DFT results

- Na$_3$AlAs$_2$ in Ibam: r²SCAN formation enthalpy -0.66 eV/atom